[r2SCAN+rVV10] adsorbed NO on bare Cu(100), undissociated, 0.99 molecules/nm²: sum of the net atomic Bader charges over the adsorbate = -0.72 e, adsorption-induced work function change = 0.27 eV, adsorbate spin magnetic moment from Hirshfeld partitioning (absolute value) = 0.00 μB
[DD-r2SCAN] HfO2 (Pca21), La on Hf's site, net spin 3 μB at charge +2 and 2 μB at charge +1 (remark: the same atoms are lower as another defect; the spin is unsure): total mass-weighted distortion ΔQ (+2/+1) = 3.23 amu^½ Å, maximum atomic displacement between charge states +2 and +1 = 0.28 Å
[ωB97X-D3(BJ)] product complex of the gas-phase ligand metathesis PtCl2(CO)2 + Al(N(CH3)2)3 → Pt(N(CH3)2)Cl(CO)2 + Al(N(CH3)2)2Cl, total electron spin 0: d(Al–Cl) for the bond formed by the reaction = 2.15 Å, Mayer bond order of the new Al–Cl bond made by the reaction = 1.05
[DFT (r2SCAN)] amorphous In-Zn oxide (In:Zn = 1:3), Zn atom (bonded to 4 O; 3.19 Å from the defect) at interstitial H (charge -1; as H on metal; nearest metals Zn at 1.6 Å, Zn at 1.7 Å, Zn at 2.7 Å, In at 2.9 Å and Zn at 3.2 Å) (remark: not checked against measurements; a learned potential made the glass; usually not the lowest form at this charge; includes a lasting rearrangement of the glass; without the cell's charged background, about 0.2 eV higher per unit of positive charge; with the core hole its sign may differ): initial-state Zn 1s binding energy relative to the average for zinc in the defect-free film = -0.09 eV, Zn 1s BE shift (initial state only, same atom, defective minus pristine) = -0.03 eV
[DFT (r2SCAN)] Ge (Fd-3m), Mn on Ge's site at the perfect screw dislocation, Burgers vector 1/2⟨110⟩, line along ⟨110⟩, core structure: glide set, reconstructed with a double period, one defect per 16.1 Å of line: shortest interatomic distance to Mn at the core in charge state -1 = 2.47 Å, net atomic charge of Mn at the dislocation core from Löwdin population analysis, charge state -1 = 0.98 e, Hirshfeld μ(Mn), core site, charge state -1 = 3.97 μB, lowest-energy site to core center distance (q = -1) = 2.9 Å, percentage excess in Voronoi volume, in the pristine core, at its preferred site in charge state -1 = 5.4 %
[PBEsol (partly with r2SCAN force constants) + T-matrix and Boltzmann transport] alpha-GaN, tungsten substituting for gallium, charge state +1, 2 unpaired electrons, free-carrier scattering neglected, defect concentration 1 × 10²⁰ cm⁻³ (remark: the same calculation in r2SCAN missed its lab check on dopants that give free carriers; the defect's scattering is probably a little low; leaves out scattering by the defect's spin or reorientation; from a small supercell, whose images affect the defect strongly): average phonon-defect scattering rate at 1 THz due to force-constant changes only = 0.11 ns⁻¹, average phonon-defect scattering rate at 1.5 THz due to force-constant changes only = 0.62 ns⁻¹, average phonon-defect scattering rate at 2 THz due to force-constant changes only = 2.4 ns⁻¹, average phonon-defect scattering rate at 3 THz due to force-constant changes only = 44 ns⁻¹, average phonon-defect scattering rate at 4 THz due to force-constant changes only = 56 ns⁻¹, average phonon-defect scattering rate at 6 THz due to force-constant changes only = 27 ns⁻¹
[LAK on r2SCAN geometries] a-InZnO (In:Zn = 1:5), Zn atom (bonded to 5 O; to 4 O without the defect; 3.97 Å from the defect) at an O vacancy (charge +2; the missing O was bonded to 2 In and 2 Zn; nearest metals Zn at 2.3 Å, Zn at 2.4 Å, In at 2.4 Å, In at 2.7 Å and Zn at 2.9 Å) (remark: such values missed their lab check; a learned potential made the glass): ⁶⁷Zn quadrupolar coupling constant C_Q = 31.0 MHz
[hybrid DFT (HSE06)] cubic O3Sc2 (Ia-3), magnesium substituting for scandium neighboring the oxygen vacancy, lowest formation energy configuration for each q (remark: the supercell may bias an open shell's anisotropy; its two charges lie on unlike sites or axes; not checked against measurements): ε(+1/0) − E_VBM at ΔV/V = -1.5% (hydrostatic) = 3.899 eV, ε(+1/0) − E_VBM at ΔV/V = +1.5% (hydrostatic) = 3.939 eV, charge transition level ε(+1/0) relative to the VBM at -2% biaxial strain in the (001) plane, most favorable defect orientation = 3.826 eV, charge transition level ε(+1/0) relative to the VBM at +2% biaxial strain in the (001) plane, most favorable defect orientation = 3.866 eV, (+1/0) charge transition level above the VBM at -1% strain under uniaxial stress along [110], most favorable defect orientation = 3.916 eV, (+1/0) charge transition level above the VBM at +1% strain under uniaxial stress along [110], most favorable defect orientation = 3.921 eV
[hybrid DFT (HSE06)] interstitial O near the interface of monoclinic HfO2(001) on amorphous SiO2, 5.5 Å into the amorphous SiO2 from interface 1, bonded to 1 O at charge +2, bonded to 2 Si at charge -2 (remark: one site in one model; its depth differs with its charge; this method missed its lab check): Fermi contact coupling of 17O at the atom carrying the most spin, charge state +1 = -45.5 MHz
[DFT (r2SCAN)] luzonite Ga0.75Al0.25As, copper interstitial, ordered phase of the alloy: net atomic charge of Cu from Bader analysis, defect charge state +1 = 0.27 e
[RPBE] a single Ti adatom on Ru(0001) under 1.5% of biaxial tension (remark: not checked against measurements): hopping barrier along the easiest diffusion direction = 0.354 eV
[r2SCAN with HSE06 band edges] normal spinel Al2MgO4, vanadium substituting for aluminum (remark: less sure for a partly filled d or f shell; the host's gap may be too narrow; this method missed its lab check): (+2/+1) level relative to the valence band maximum = 1.60 eV, (+2/+1) level's depth below the conduction band minimum = 5.58 eV, (+1/0) level relative to the valence band maximum = 3.07 eV, (+1/0) level's depth below the conduction band minimum = 4.11 eV, (0/-1) level relative to the valence band maximum = 5.13 eV, (0/-1) level's depth below the conduction band minimum = 2.05 eV
[harmonic transition-state theory on r2SCAN+rVV10//rev-vdW-DF2] reaction MoH2Cp2* + H* → MoH2(Cp)* + CpH* on Si-terminated Mo5Si3(110) (remark: the same calculation in rev-vdW-DF2 missed its lab check on barriers; the path may rise further; only an estimate, as no saddle converged): log10(k_f/s⁻¹) at 200 °C, per site at unit coverages = -1.8, log10(k_f/s⁻¹) at 300 °C, per site at unit coverages = 1.0, log10(k_f/s⁻¹) at 400 °C, per site at unit coverages = 3.0, log₁₀(k_−1/s⁻¹), reverse step, per site with θ = 1 for each reacting adsorbate, T = 300 °C = -14.6
[DFT (r2SCAN)] N on O's site with added H near the interface of amorphous Al2O3 on amorphous InGaZn4O7, 2.2 Å into the amorphous InGaZn4O7 from interface 1 (remark: one site in one model; this method missed its lab check): N–H interatomic distance, q = 0 = 1.021 Å, harmonic ν(N-H) at charge state 0 = 3402 1/cm, anharmonic ν̃(N–H) stretch, charge state 0 = 3243 1/cm, harmonic ω(N-D) at charge state 0 = 2485 1/cm, anharmonically corrected N-D stretch wavenumber for charge state 0 = 2400 1/cm
[rev-vdW-DF2] adsorbed Cl atom on the Si-terminated (011) surface of PtSi (cell axes b < a < c) carrying 10.1 preadsorbed Si per nm², cell cross-section 1.58 nm^2: smallest bond length between Cl of the adsorbate and Si of the surface = 2.10 Å
[hybrid DFT (HSE06)] tetragonal O3SrTi (I4/mcm), iridium substituting for titanium, charge 0, spin 1/2, about C1 symmetry, nucleus: O with 2 Ti at 1.89 to 2.03 Å and 2 Sr at 2.67 to 2.69 Å, 4.26 Å from the atom with the most spin (remark: some of the distortion may be the host's own): ¹⁷O principal hyperfine coupling constant (smallest in magnitude) = 0.10 MHz, oxygen-17 hyperfine interaction tensor eigenvalue with the middle absolute value = 0.11 MHz, ¹⁷O A-tensor eigenvalue of largest magnitude = -3.62 MHz, core-polarization contribution to the ¹⁷O isotropic hyperfine coupling constant = 0.94 MHz
[rev-vdW-DF2] bare Rh(111), ordered monolayer of the phosphonic acid C10H6F17O3P (R-PO(OH)2 → RPO3H* + ½ H2, R = 1H,1H,2H,2H-perfluorodecyl), 2.3 molecules per nm², 1 per cell (remark: not checked against measurements): monolayer formation energy per molecule from the uncoated substrate and the vapor (negative values favorable) = -1.73 eV, reaction energy per unit area relative to the uncoated surface and gas-phase molecules (negative = favorable) = -4.0 eV/nm², substrate work function before coating = 5.46 eV
[DFT (r2SCAN)] amorphous In-Ga oxide (In:Ga = 2:1), O atom (neighbours In at 2.05 Å (which has 5 O), In at 2.09 Å (5 O), In at 2.19 Å (6 O); 2.8 Å from the defect) at interstitial H (charge -1; as H on metal; nearest metals Ga at 1.6 Å, In at 2.3 Å, In at 2.9 Å, In at 3.5 Å and In at 3.6 Å) (remark: not checked against measurements; a learned potential made the glass; usually not the lowest form at this charge; includes a lasting rearrangement of the glass; without the cell's charged background, about 0.2 eV higher per unit of positive charge; with the core hole its sign may differ): initial-state O 1s binding energy relative to the average for oxygen in the defect-free film = -0.63 eV, O 1s BE shift (initial state only, same atom, defective minus pristine) = -0.65 eV
[B2GP-PLYP-D3(BJ)//ωB97X-D3(BJ)] gas-phase ion-pair formation e⁻ + RhCp(CO)(thf) → RhCp(thf)⁻ (as loosely held pieces) + CO⁺ + e⁻, thf: tetrahydrofuran (remark: not checked against measurements; a ground state's spin is unsure): E_th (thermochemical, 0 K) = 16.53 eV
[DD-r2SCAN] β-Ga2O3, calcium substituting for gallium neighboring the oxygen vacancy, Ga site with 4 O neighbours at a mean 1.84 Å and O site with 3 Ga neighbours at a mean 1.91 Å, magnetic moment 1 μ_B at q = +2 and 0 μ_B at q = +1, metastable configuration at q = +1 (remark: such values missed their lab check): vertical emission energy for recombination of a conduction band electron with the defect in charge state +2 = 2.73 eV
[rev-vdW-DF2] Cl adatom on Si-terminated NiSi2(111) at an Cl precoverage of 5.2 nm⁻², cell cross-section 1.15 nm^2: Bader net charge Q_ads = -0.70 e, work function change upon adsorption, ΔΦ = 0.09 eV, highest harmonic vibrational frequency of the adsorbate = 328 1/cm
[r2SCAN with semicore states] non-crystalline In–Ga–Zn oxide with [In]:[Ga]:[Zn] = 1:4:1, O atom (bonded to 1 In and 2 Ga at 1.83 to 2.07 Å), sample 8, generated by quenching, no defect introduced (remark: such values missed their lab check; a learned potential made the glass): ¹⁷O C_Q = 5.87 MHz
[ωB97M-V/SMD//B3LYP-D4] aqueous cleavage of the Ge-Si bond of Ge(OH)2-Si on an edge of a ten-atom cage cut from silicon and capped with H, as on a (100) face, with Si elsewhere (a cluster model of SiGe) by HF, 3 additional explicit water molecules, 1 M etchant, associative mechanism (remark: this method missed its lab check): electronic energy of the pre-reaction complex with respect to the separated reactants = -45.1 kJ/mol, electronic energy of the Ge–F bond-forming first transition state with respect to the separated reactants = -13.2 kJ/mol, electronic energy of formation of the first intermediate (adduct) from the isolated reactants = -18.2 kJ/mol, electronic energy ΔE of intermediate 2 (after bond scission, with a new group bound to the centre) referenced to the free reactants = 60.7 kJ/mol, electronic energy of the third transition state (2 hydrogen transfers) with respect to the isolated reactants = 88.6 kJ/mol, electronic energy ΔE of the product complex referenced to the free reactants = -51.7 kJ/mol
[r2SCAN+rVV10] a shorted capacitor of polar (Pca21) HfO2 (001) between Ti-ended TiN(111) electrodes, 8 cation planes thick, rock-salt TiN strained to fit the film, abrupt single-domain model, polarization counted from cubic fluorite, with 1/2 F added for each outermost cation at its top interface, polarized away from the top interface, planes counted from the interface that the polarization points away from (remark: not checked against measurements): mean net Bader charge on the cations of cation layer 7 = 2.64 e, mean net Bader charge on the cations of cation layer 8 = 1.89 e
[rev-vdW-DF2] the reaction CH3CH2I* → C2H5* + I* on Mo(110) precovered with 4.5 N(CH3)2 per nm², 1.12 nm² cell (remark: the layer rearranges into a higher form than its reference, and a lower one may exist; the barrier may be too low, as DFT didn't follow the whole path): C-I bond length in the transition state (breaking bond) = 2.73 Å, transition-state imaginary-mode wavenumber with immobile slab atoms, sign dropped = 133 1/cm, q_ads(TS), net Bader charge = -0.41 e, ZPE difference between transition state and initial state = -0.07 eV
[HSE06 ΔSCF on r2SCAN geometries] non-crystalline In–Ga–Zn oxide with [In]:[Ga]:[Zn] = 3:2:1, Ga atom (neighbours O at 1.83, 1.86 and 1.89 Å; H at 1.63 Å; nearest metal Zn at 3.22 Å; 1.63 Å from the defect) at an O vacancy holding one H (charge -1; as H on metal; the missing O was bonded to 1 In, 1 Ga and 1 Zn; nearest metals Zn at 1.9 Å, Ga at 1.9 Å, In at 2.2 Å, Ga at 3.2 Å and In at 3.7 Å) (remark: not checked against measurements; a learned potential made the glass; metals trap two of the electrons, and in HSE06 such forms are almost never as stable as charge +1; without the cell's charged background, about 0.2 eV higher per unit of positive charge): Ga 2p chemical shift in binding energy, referenced to the average of all Ga sites in the defect-free film = 0.25 eV
[RPBE on rescaled r2SCAN geometries] one oxygen atom introduced into the amorphous Mo2C structure, average over simulation cells, zero-point energy not included (remark: not checked against measurements; a most stable site has a host atom moved to another place, and a lower one may have been missed; for H in metallic glasses such barriers are mostly above the measured ones; a learned potential made the glass): diffusion activation energy = 2.34 eV
[transition-state theory on ωB97M(2)//PBE0-D3(BJ) with Lindemann falloff] the gas-phase reaction Al(CH3)I2 → AlI + CH3I (remark: the same calculation in ωB97M-V missed its lab check on main-group rates; the program warned about an electronic state): log10(k_uni/s⁻¹) at 300 °C, 100 Pa N2 buffer gas = -22.4
[LAK on r2SCAN geometries] a-GaZnO (Ga:Zn = 1:2), Zn atom (bonded to 4 O at 1.92 to 2.03 Å), sample 4, generated by quenching, no defect introduced (remark: such values missed their lab check; a learned potential made the glass; the sign means little, as η is near 1): ⁶⁷Zn quadrupolar coupling constant C_Q = 17.2 MHz
[hybrid DFT (HSE06)] As dangling bond (backed by two Ga and one As) with added F near the interface of Al2O3 on As-terminated GaAs(001), site in GaAs, distance to interface 2 = 1.2 Å, lower (001) face with As termination, next to Al2O3 (remark: one site in one model; the passivant doesn't stay bonded at the defect; the defect moves or rebonds away from this site; this method missed its lab check): Fermi contact coupling of 75As at the atom carrying the most spin, charge state -1 = 125.4 MHz
[HSE06//r2SCAN+rVV10] 4H-SiC(000-1) surface with every top-layer C capped by one H, after 9.2 H per nm² are exchanged for Br, reaction H(surface) + 1/2 Br2(g) → Br(surface) + 1/2 H2(g), 0.98 nm^2 surface supercell (remark: r2SCAN+rVV10 missed its lab check on metals; a rebuilt layer, which a real surface needn't reach; on the hexagonally stacked one of this polytype's two terraces): mean energy of reaction for building up this coverage from zero = 1.07 eV
[rev-vdW-DF2] Co(0001) (clean), band of the Mo-Cl stretch of Cl bonded to two Co and Mo (one mode per cell) at the reacting site after the step MoCl5 → MoCl4* + Cl*, supercell cross-section 0.8 nm² (remark: such values missed their lab check in r2SCAN+rVV10; the product may have lower forms): vibrational frequency in the harmonic approximation = 302 1/cm